DFT results

| compound | space group | functional | remark | formation energy [eV/atom] |
|---|---|---|---|---|
| iron palladium | R-3m | MACE-MPA-0 (machine-learned potential) | - | 0.01 |
| GaAu<sub>2</sub>RuSc<sub>4</sub> | R-3m | AM05 | doubtful: it includes the strain energy of another functional's geometry | -0.68 |